Calculated properties

Task: estimate the DD-PBE0 on HSE06 geometries result for As on Al's site in wurtzite AlN (space group P63mc) (charge +1, spin 1/2, about Cs symmetry, nucleus: Al with 4 N at 1.88 to 1.90 Å, 8.01 Å from the atom with the most spin, mean of 2 alike) (remark: this charge is never the stable one).
Answer: aluminum-27 nuclear quadrupole coupling eQV_zz/h 1.76 MHz and spin-up minus spin-down electron count in the atom's Voronoi cell 0.002 electrons